Computed values

monoclinic Ge2SSe3 (Cm) / r2SCAN+D3(BJ) / reciprocal of the direction-averaged inverse hole effective mass: 1.574 m₀
tetragonal Lu2WMo (P4mm), under biaxial strain of -3% in the (100) plane / r²SCAN / electronic DOS in a window of about ±0.2 eV centered on the Fermi energy: 0.738 states/eV per atom / average vF: 3.674 10⁵ m/s / mean in-plane stress (negative in compression): -6.737 GPa
Sr3Bi2Se6 (R-3m) / MACE-MPA-0+D3(BJ) (machine-learned potential) / compression modulus: 43 GPa
trigonal Sn2Pt3S5Se5 (P3m1) / HSE06+D3(BJ) / calculated VBM–CBM gap: 0.27 eV
orthorhombic V2CuGa (Ama2) / TASK / calculated VBM–CBM gap: 0.00 eV
trigonal Bi5SbS4Te5 (P3m1) / HSE06+D3 / cell parameter a: 4.192 angstrom / lattice constant c: 30.02 angstrom / ρ: 7.026 g/cm3 / avg. NN distance rNN: 2.915 angstrom / minimum first-shell distance around Te: 2.955 angstrom / largest Te–ligand distance in the first coordination shell: 3.233 angstrom
NaInGeS4 (I-4) / WC / mean atomic volume: 26.3 Å³/atom
face-centered cubic Pt / PBEsol / electronic DOS in a window of about ±0.2 eV centered on the Fermi energy: 1.792 states/eV per atom / average vF: 4.311 10⁵ m/s / shear modulus (VRH average): 68.08 GPa / Young's modulus (Voigt–Reuss–Hill average): 189.4 GPa / c11: 360.8 GPa / c12: 255.3 GPa; vs experimental value: shear modulus 61.2 GPa (fcc), Young's modulus 168 GPa (isotropic), C11 347 GPa (cubic, single crystal, 298 K), C12 251 GPa (cubic, single crystal, 298 K)
triclinic Cd2Mn2SSe3 (P1) / AK13 / maximum site-projected spin moment: 4.496 Bohr magnetons
triclinic Cu2CdGeSeS3 (P1), P1 atomic arrangement with 67% mixed pairs / HSE06 / E − E(Cm order, 67% unlike pairs): 13.52 meV per atom
rhombohedral Fe3CoSi4 (R3), under biaxial strain of +3.6% in the (0001) plane / r²SCAN / electronic DOS in a window of about ±0.2 eV centered on the Fermi energy: 0.478 states/eV per atom / spin polarization around the Fermi energy: -45.53 % / maximum site-projected spin moment: 1.347 Bohr magnetons
ScAg3As2O8 (C2/m), +2.4% biaxial strain in the (100) plane / PBEsol / mean atomic volume: 13.5 Å³/atom
NaAgIn2Se4 (Aem2) / MS0 (remark: doubtful: it includes the strain energy of another functional's geometry) / ΔE relative to the I-4 configuration: 41.43 meV per atom
tetragonal Pt5InGe (P4/mmm), under biaxial strain of +1.5% in the (001) plane / PBEsol / mean atomic volume: 16.3 Å³/atom
LaCrCl2F4 (I4/mmm), spins alternating (001) planes / r2SCAN-L (remark: doubtful: it includes the strain energy of another functional's geometry) / ΔE vs. ferromagnetic start: -0.04 meV per Cr atom
tetragonal Ag5Cu4 (I4/mmm) / PET-OMat-S (machine-learned potential) / shear modulus (VRH average): 26.01 GPa / Young's modulus (Voigt–Reuss–Hill average): 71.94 GPa / c11: 129.0 GPa / c12: 78.98 GPa / c13: 98.26 GPa / c33: 113.0 GPa
monoclinic TaTiW4 (C2/m), -0.8% uniaxial strain parallel to [010] / EAM (force field) / mean atomic volume: 16.3 Å³/atom
hexagonal FeCoPt2Ni2 (P-6m2) / SevenNet-l3i5 (machine-learned potential) / mean atomic volume: 12.7 Å³/atom
tetragonal CdHg3Te4 (I-42m), under biaxial strain of +1% in the (100) plane / HISS+SOC / calculated VBM–CBM gap: 0.29 eV
tetragonal Hf4Ag3Au5 (I4mm), same cell size and shape as Ti4Ag3Au5 / MS0 / electronic DOS in a window of about ±0.4 eV centered on the Fermi energy: 0.363 states/eV per atom
orthorhombic Ti3Ni4Ge2Si2 (Immm), under biaxial strain of -2% in the (001) plane / PBEsol / calculated VBM–CBM gap: 0.00 eV
rhombohedral Ta2V3W (R-3m), +2% biaxial strain in (11-20), no Poisson relaxation / PBEsol (remark: doubtful: the average over energy may be far from the value at the Fermi level itself, and can even change the other way) / electronic DOS in a window of about ±0.2 eV centered on the Fermi energy: 0.620 states/eV per atom
ScAl3N4 (R3m), -2.25% biaxial strain in the (11-20) plane, other dimensions held / LDA (remark: doubtful) / reciprocal of the direction-averaged inverse hole effective mass: 1.095 m₀
tetragonal MoIr8 (I4/mmm) / MS0 (remark: doubtful: it includes the strain energy of another functional's geometry) / enthalpy of formation: -0.14 eV atom⁻¹